Simulation summary

When Hf on Al's site next to O on N's site in wurtzite AlN [P63mc] (charge +1, spin 1/2, about C1 symmetry, nucleus: Al with 4 N at 1.88 to 1.90 Å, 5.32 Å from the atom with the most spin) is calculated with PBEsol on HSE06 geometries, the aluminum-27 nuclear quadrupole coupling eQV_zz/h is 1.70 MHz and the N↑ − N↓ in the atom's Voronoi cell is 0.011 electrons.
We ran PBEsol on HSE06 geometries on substitutional sodium on the aluminum site in alpha-aluminium oxide (charge +1, spin 3/2, about C3 symmetry, nucleus: Al with 6 O at 1.81 to 2.03 Å, 1.88 Å from the atom with the most spin, mean of 3 alike) (remark: the ground state is unsure) and found that its aluminum-27 nuclear quadrupole coupling eQV_zz/h is -5.57 MHz and its N↑ − N↓ in the atom's Voronoi cell is -0.003 electrons.